| Compound | Space group | Case | Functional | Remark | Result |
|---|---|---|---|---|---|
| alpha-cristobalite SiO2 (101) surface, single silanol coverage 4.9 /nm² | - | reaction O-MoCl4* + AlMe3 → O-MoMeCl3* + AlMe2Cl (ligand swap with a co-reactant; following O-H* + MoCl5 → O-MoCl4* + HCl; the grafted Mo is bonded to one O of the surface), surface supercell of 1.63 nm² | rev-vdW-DF2//r2SCAN+rVV10 | not checked against measurements | adsorption energy before reaction (negative if bound) -0.74 eV; reaction energy after desorption of the gaseous product, relative to the separated reactants -0.67 eV; reaction energy to the adsorbed product state, referenced to the separated reactants, before desorption -0.83 eV; energy needed to release the adsorbed product into the gas phase 0.16 eV |
| clean Pt(111) surface | - | reaction MoOF4 → MoOF3* + F*, 1.07 nm² surface unit cell, gas-phase pressure of 10 Pa | transition-state theory on rev-vdW-DF2//r2SCAN+rVV10 | this method missed its lab check on sticking probabilities; its electronic state is in doubt | decadic logarithm of the rate coefficient in s⁻¹ for reaction out of the adsorbed state at 250 °C 3.3 |
| titanium nitride | #225 | tensile axis ∥ [211], all other σij = 0 | r2SCAN | - | transverse strain ε⊥ orthogonal to [01-1] and the load under an applied tensile strain of 15% -3.2 %; transverse strain ε⊥ orthogonal to [01-1] and the load under an applied tensile strain of 17.5% -3.4 %; transverse strain ε⊥ orthogonal to [01-1] and the load under an applied tensile strain of 20% -3.7 % |
| amorphous phase of HfO2 | - | reaction Hf-O + HBr → Hf-Br + H-O of one molecule with one Hf-O bond, one bond chosen for a low-lying TS, d(Hf–O) = 2.21 Å, ∠Hf–O–Hf = 93° and 122° from this bond, 7 O on the attacked Hf, 3 Hf on the leaving O | r2SCAN on r2SCAN+rVV10 geometries | the same calculation in r2SCAN+rVV10 missed its lab check on reaction energies; a learned potential made the glass; other bonds change too; the search is unsure in glasses with a metal; the molecule splits at another bond first; the attacked bond doesn't fully break | reaction energy relative to the gas-phase molecule and the pristine glass (negative = exothermic) 1.74 eV |
| greenockite (cadmium sulphide) | - | substitutional P on the S site (PS) | r2SCAN+rVV10 | - | nearest-neighbour P–S distance, charge state +3 2.17 angstrom; P off-site displacement, q = +3 2.22 angstrom; nearest-neighbour P–Cd distance, charge state 0 2.49 angstrom; P off-site displacement, q = 0 0.07 angstrom |
| atomic H adsorbed on Mo(110) precovered with 14.3 O per nm² | - | 1.12 nm² cell | rev-vdW-DF2 | this method missed its lab check on clean surfaces; the layer rearranges into a higher form than its reference, and a lower one may exist; an adsorbed atom has sunk below the surface; the search may have missed a lower arrangement of the layer | ΔEf (vs. H2(g)) 1.04 eV; ΔΔE_ads vs. clean surface (positive = weaker binding) 1.75 eV |
| iridium monosilicide | #62 | self-supporting film (orientation (101), thickness 0.42 nm), 6 atomic layers, Ir termination top and bottom, bulk-truncated d12(Ir–Si) = 0.21 Å | PBEsol on rescaled r2SCAN geometries | this method missed its lab check on elements' work functions; partly reconstructed from the ideal cut | work function Φ 5.10 eV |
| amorphous phase of Si2N2O | - | reaction Si-O + NH3 → Si-NH2 + H-O of one molecule with one Si-O bond, single typical site: bond length 1.64 Å, Si under attack with 1 O and 3 N neighbors, departing O with 2 Si neighbors and a bond angle of 114° | transition-state theory on r2SCAN+rVV10 | not checked against measurements; a learned potential made the glass; other bonds change too; the attacked bond doesn't fully break; no tunnelling or back reaction | log₁₀ of the pseudo-first-order rate constant per bond in s⁻¹, in equilibrium with gas at 1 bar and 400 °C -16.8; log₁₀ of the pseudo-first-order rate constant per bond in s⁻¹, in equilibrium with gas at 1 bar and 900 °C -7.4 |
| the aqueous cleavage of the P-F bond of [PH(O)2-F]⁻ by acid hydrolysis with H3O⁺ | - | 3 further explicit waters, etchant at 1 mol/L, associative path | ωB97M-V/C-PCM//B3LYP-D4 | this method missed its lab check; probably too high, as the hydronium must stay beside the bond | maximum Gibbs energy rise from the reactants or any minimum to a later transition state at 25 °C 82.8 kJ mol⁻¹; log10(k_Eyring/s⁻¹) per bond at 25 °C with 1 mol/L etchant -1.7 |
| CH3CHCHC adsorbed on IrAl(110) exposing both Al and Ir atoms | - | - | RPBE//rev-vdW-DF2 | the same calculation in rev-vdW-DF2 missed its lab check | formation energy relative to CH4(g) and H2(g) 5.32 eV |
| theta-aluminum oxide | #12 | complex formed by substitutional N on the O site and the Al vacancy (NO–VAl), minimum-energy configuration at every charge state | HSE06 | the supercell may bias an open shell's anisotropy; not checked against measurements | (+1/0) charge transition level above the VBM at -1.5% hydrostatic volume change 2.465 eV; (+1/0) charge transition level above the VBM at +1.5% hydrostatic volume change 2.435 eV; (+1/0) charge transition level above the VBM at -2% biaxial strain in the (001) plane 2.441 eV; (+1/0) charge transition level above the VBM at +2% biaxial strain in the (001) plane 2.449 eV; CTL (+1/0) referenced to the valence band edge at -1% strain, uniaxial loading along [100] 2.445 eV; CTL (+1/0) referenced to the valence band edge at +1% strain, uniaxial loading along [100] 2.453 eV |
| an isolated pair of neutral Se and Xe atoms | - | lowest electronic state found, spin-unrestricted | scalar-relativistic r2SCAN | - | ⟨S^2⟩ at 1.3 Å separation 0.00; ⟨S^2⟩ at 1.4 Å separation 0.00; ⟨S^2⟩ at 1.5 Å separation 0.00; ⟨S^2⟩ at 1.6 Å separation 0.00; ⟨S^2⟩ at 1.8 Å separation 0.00; ⟨S^2⟩ at 2 Å separation 0.00 |
| gas-phase reaction V(NMe2)4 → VH(NMe2)3 + MeN=CH2 | - | - | transition-state theory on ωB97M(2)//PBE0-D3(BJ) | not checked against measurements | log10 k∞ (s⁻¹) at 200 °C -8.7; log10 k∞ (s⁻¹) at 300 °C -4.8; log10 k∞ (s⁻¹) at 400 °C -2.0 |
| cubic scandia | #206 | complex formed by substitutional N on the O site and the O vacancy (NO–VO), charge -1, atom: N with 4 Sc at 2.05 to 2.10 Å, part of the defect | HSE06 ΔSCF on r2SCAN geometries | such values missed their lab check | N 1s XPS chemical shift vs. N on the O site (q = -1) 0.00 eV |
| a-InGaZnO (In:Ga:Zn = 3:2:1) | - | Ga atom (bonded to 4 O; 3.66 Å from the defect) at an O vacancy (charge +2; the missing O was bonded to 2 In and 1 Ga; nearest metals In at 2.2 Å, Ga at 2.3 Å, In at 2.6 Å, In at 3.0 Å and Ga at 3.4 Å) | r2SCAN | not checked against measurements; a learned potential made the glass; without the cell's charged background, about 0.2 eV higher per unit of positive charge; with the core hole its sign may differ | initial-state Ga 1s core-level binding energy shift relative to the Ga average in the defect-free film 0.21 eV; Ga 1s binding energy shift in the initial-state approximation, relative to the same atom without the defect 0.16 eV |
| diamond cubic Si | Fd-3m | As on Si's site next to Zn on Si's site, in its lowest form at each charge | DD-r2SCAN | the spin is unsure | relaxation volume ΔV_rel of the +1 charge state, Fermi energy at the valence band edge 4.7 Å3; trace of the relaxation volume tensor for q = +1, EF at the CBM 2.0 Å3; ∂E^f/∂ε_biax, (001) plane, tensile ε > 0, q = +1, EF = VBM -37 meV/%; strain derivative of the defect formation energy for uniaxial stress along [110] (tensile strain positive), charge state +1, EF at the VBM, minimum over defect orientations -44 meV/%; strain coefficient of the formation energy (tension positive) for uniaxial loading along [110] with free lateral relaxation, most positive over orientations, charge +1, Fermi level at EV 9 meV/% |
| amorphous gallium zinc oxide with an atomic Ga:Zn ratio of 5:1 | - | Ga atom (neighbours O at 1.81, 1.84 and 1.85 Å; H at 1.59 Å; nearest metal Ga at 3.06 Å; 1.59 Å from the defect) at an O vacancy holding one H (charge 0; as H on metal; the missing O was bonded to 3 Ga and 1 Zn; nearest metals Ga at 1.6 Å, Ga at 1.9 Å, Ga at 2.3 Å, Zn at 2.7 Å and Ga at 3.4 Å) | r2SCAN | a learned potential made the glass; this form is never the stable one in HSE06 | local s spin magnetization inside the PAW sphere 0.025 electrons; p-orbital spin population in the atom's PAW sphere 0.032 electrons; nd↑ − nd↓ in the atom's PAW sphere 0.005 electrons |
| ring-C6 adsorbed on Ru/Si-terminated CsCl-type RuSi(110) | - | ring-C6: a ring of bare carbon atoms | r2SCAN+rVV10//rev-vdW-DF2 | the same calculation in rev-vdW-DF2 missed its lab check; the surface itself rearranges | formation energy relative to CH4(g) and H2(g) 12.86 eV |
| monoclinic gallium(III) oxide | - | complex formed by substitutional F on the O site and substitutional N on the O site (FO–NO), minimum-energy configuration at every charge state | r2SCAN | the pair may not be bound; not checked against measurements | E(2+/+) - E_VBM 0.13 eV; pressure coefficient of the (+2/+1) transition level relative to the valence band maximum -12 meV/GPa; linear pressure coefficient of E_CBM − ε(+2/+1) 57 meV/GPa |
| attack by OH⁻(aq) on the SiON model cluster SiF3-OSi(NH2)3 with rupture of the Si–O bond | - | 3 additional explicit water molecules, 1 M etchant, associative mechanism | LC-ωPBE-D3(BJ)/SMD//B3LYP-D4 | this method missed its lab check | maximum Gibbs energy rise from the reactants or any minimum to a later transition state at 25 °C 56.0 kJ mol⁻¹; log10(k_Eyring/s⁻¹) per bond at 25 °C with 1 mol/L etchant 3.0 |
| the reaction AlH(CH3)Cl* → AlHCl* + CH3* on Al-terminated Al3Ta(110) | - | - | rev-vdW-DF2 | this method missed its lab check | activation energy from the adsorbed reactant 0.75 eV; transition-state energy relative to the gas-phase reactant -1.25 eV |
| H⁺ fragment ion production via e⁻ + TiHF → TiF + H⁺ + 2e⁻ in the gas phase | - | - | B2GP-PLYP-D3(BJ)//ωB97X-D3(BJ) | not checked against measurements | thermodynamic threshold (T = 0 K) 16.33 eV |
| monoclinic ZrO2, space group P21/c, with Si substituted on 6.25% of the cation sublattice | - | epitaxial constraint: polar phase (111), biaxial strain +1%, orientation of lowest energy for this phase, 1 SQS, Zr30Si2O64 | r2SCAN+rVV10 | not checked against measurements; the monoclinic phase is strongly distorted | shortest lattice parameter of the pseudocubic cell 5.068 angstrom; median of the three pseudocubic lattice parameters 5.232 angstrom; longest pseudocubic lattice parameter 5.442 angstrom |
| T-phase (P4mm) PbTiO3 (001) layer between two grounded Pd (001) contacts | - | 16 cation planes thick, ending in TiO2 below and PbO above, fcc Pd strained to fit the film, abrupt single-domain model, polarized toward the top interface | HSE06 band edges on the r2SCAN+rVV10 line-up | this method missed its lab check | Schottky barrier for electrons ΦBn (P away from the contact) 1.62 eV; electron Schottky barrier height with polarization pointing toward the interface 1.13 eV; Schottky barrier for holes ΦBp (P away from the contact) 1.30 eV; p-type SBH (polarization into the interface) 1.79 eV |